reaction Si3H8* → SiH3SiH2* + SiH3* on Si-terminated PtSi(011) (axes b < a < c) precovered with 15.8 Si per nm², 1.58 nm² cell | r²SCAN+rVV10//rev-vdW-DF2 (remark: not checked against measurements; the surface itself rearranges; the layer rearranges into a lower form than its reference; the search may have missed a lower arrangement of the layer) | ΔE of reaction with adsorbates at infinite separation -1.43 eV
alpha-aluminum oxide, Y–Y defect pair (Y_Al–Y_Al), charge +2, spin 1, about C1 symmetry, nucleus: Y with 9 O at 2.04 to 2.91 Å, part of the defect, 6.14 Å from the atom with the most spin | DD-PBE0 on HSE06 geometries | N↑ − N↓ in the atom's Voronoi cell -0.005 electrons
intermediate of the gas-phase ligand exchange Mo(CH2CHCH2)Cp(CO)2 + AlH(CH3)2 → MoHCp(CO)2 + Al(CH2CHCH2)(CH3)2, singlet, with both the old and the new bonds | r²SCAN-D4//ωB97X-D3(BJ) (remark: not checked against measurements) | H − H(separated reactants) at 298 K -38.6 kJ/mol
(100)-oriented molybdenum with 1.3 × 10¹⁴ chlorine atoms/cm² added to its bare surface, recoil ejection of Cl from the surface, kick along the outward normal to the Cl atom, which has 2 Cl-Mo bonds to the surface and is outermost, 0.79 nm² cell at 0 K, one trajectory after a recoil of 4.892 eV | r²SCAN molecular dynamics (remark: the fragment may still share charge with the slab where its flight was stopped) | force on chlorine directed back towards the surface at 10.19 fs 2.02 eV/Å | force on chlorine directed back towards the surface at 22.19 fs 1.94 eV/Å | force on chlorine directed back towards the surface at 36.3 fs 1.45 eV/Å | force on chlorine directed back towards the surface at 50.09 fs 1.04 eV/Å | force on chlorine directed back towards the surface at 69.33 fs 0.59 eV/Å
amorphous In-Ga-Zn oxide (In:Ga:Zn = 3:2:1), In atom (neighbours O at 2.05, 2.07, 2.14, 2.16 and 2.28 Å; nearest metal Ga at 2.85 Å; 2.43 Å from the defect) at an O vacancy (charge +2; the missing O was bonded to 4 In; nearest metals In at 2.4 Å, In at 2.4 Å, In at 2.6 Å, In at 2.7 Å and Ga at 3.3 Å) | r²SCAN ΔSCF (remark: not checked against measurements; a learned potential made the glass; includes a lasting rearrangement of the glass; without the cell's charged background, about 0.2 eV higher per unit of positive charge) | In 3d binding energy relative to the average for indium in the defect-free film 0.39 eV
single S atom inserted into amorphous WSi2, in one cell, at the highest saddle of the easiest endless path, with nearby atoms Si 2.11, Si 2.12, Si 2.34, W 2.72 Å away, without zero-point energy | PBEsol on rescaled r²SCAN geometries (remark: not checked against measurements; a most stable site has a host atom moved to another place, and a lower one may have been missed; for H in metallic glasses such barriers are mostly above the measured ones; a learned potential made the glass) | diffusion barrier 3.28 eV
gaseous Y(SMe)3, name: tris(methanethiolato)yttrium | binary-encounter-Bethe (BEB) theory on G0W0 levels//ωB97X-D3(BJ) (remark: not checked against measurements) | total cross section for ionization by electron impact at 70 eV 27.1 Å² | total cross section for ionization by electron impact at 100 eV 25.4 Å² | total cross section for ionization by electron impact at 200 eV 19.2 Å² | total cross section for ionization by electron impact at 500 eV 10.8 Å² | total cross section for ionization by electron impact at 1000 eV 6.46 Å²
bare Al(111), band of the Al-Cl stretch of Cl bonded to Al and Mo (the higher in wavenumber of 2 such; 2 modes per cell) at the reacting site after the step MoCl4* → MoCl3* + Cl* (earlier: MoCl5 dissociates at its bond to Cl), 1.1 nm² cell | DFT (PBEsol) (remark: such values missed their lab check in r2SCAN+rVV10; the product may have lower forms) | intensity-weighted mean harmonic frequency 424 cm^-1
amorphous Ga-Zn-O with Ga:Zn = 1:2, O atom (bonded to 1 Ga and 3 Zn at 1.81 to 2.10 Å), defect-free, quenched sample 3 | LAK on r²SCAN geometries (remark: such values missed their lab check; a learned potential made the glass) | ¹⁷O quadrupole coupling constant (C_Q) 3.12 MHz
wurtzite beryllium oxide, migration of the Cl_O–V_O pair, path: the lowest for long-range travel within one plane, charge +1 | DFT (PBEsol) (remark: a rival form or path lies close; not checked against measurements) | migration volume (positive if pressure raises the barrier) 4.7 Å3 | dE_m/dε for in-plane biaxial strain, (001) plane (ε > 0 in tension) -119 meV/% | min. dE_m/dε over orientations (uniaxial stress ∥ [100], tensile ε > 0) -98 meV/% | max. dE_m/dε over orientations (uniaxial stress ∥ [100], tensile ε > 0) 19 meV/%
aluminum nitride (AlN), Li–vacancy defect pair (Li_Al–V_N), charge +1, atom: N with 3 Al at 1.81 to 1.84 Å and 1 Li at 1.92 Å, 1.9 Å from the defect | PBEsol ΔSCF on r²SCAN geometries (remark: such values missed their lab check) | N 1s core-level shift (CLS) referenced to the ideal bulk crystal -0.79 eV
α-cristobalite SiO2(101) with a single-silanol density of 4.9 nm⁻², band of the antisymmetric Si-O stretch of O bonded to two Si (one mode per cell) at the reacting site before the step Si-O-H* + HfCl4 → Si-O-HfCl3* + HCl (earlier: SiCl4 binds at O-H and loses Cl as HCl, then H2O replaces the grafted group's Cl with OH, releasing HCl (three times)), 1.6 nm² cell | rev-vdW-DF2 | avg. bond length (stretching bonds) 1.618 Å